First-principles data

Crystal & Space group & System & Method & Remark & Distance from the Be atom to its nearest neighbour, N (charge +3) [Å] & Displacement of the Be atom from the lattice site (charge +3) [Å] & Distance from the Be atom to its nearest neighbour, N (charge +2) [Å] & Displacement of the Be atom from the lattice site (charge +2) [Å] & Distance from the Be atom to its nearest neighbour, N (charge 0) [Å] & Displacement of the Be atom from the lattice site (charge 0) [Å] \\
\hline
YAl$_3$N$_4$ & Cm & Be incorporated on the Al sublattice, atomically ordered alloy, substitution at the 2a Wyckoff site, 4 neighbouring N atoms, average site–N distance 1.92 Å & DD-RSH-CAM & this charge state isn't settled & 1.63 & 0.44 & 1.65 & 0.36 & 1.65 & 1.04 \\